Task: estimate the hybrid DFT (HSE06) result for LaCN2F (Cmcm).
Answer: computed band gap 3.89 eV